[RPBE on rescaled r2SCAN geometries] Cu in Fm-3m, cleavage through a sheet of Mg on Cu sites in the (100) plane, 3.92 Mg per nm² or 1 per 4 primitive cells of the plane, neutral cell, cut between atomic planes 1.79 Å apart (remark: the same calculation in r2SCAN missed its lab check): E_seg per Mg atom (bulk → relaxed cleavage surface, negative values weaken cohesion) = -0.43 eV, relative shift of the relaxed separation work from the pure-crystal value = -10.3 %